{"formula": "trigonal InSrO6I", "sg": "P312, no. 149", "xc": "r2SCAN+D3(BJ)-ATM", "remark": "without LO-TO splitting", "highest-frequency Γ mode without LO–TO splitting [cm^-1]": 703}
{"formula": "trigonal In2NP", "sg": "P3m1, no. 156", "case": "at 1 GPa", "xc": "DFT (r2SCAN)", "remark": "without LO-TO splitting", "highest-frequency Γ mode without LO–TO splitting [cm^-1]": 546}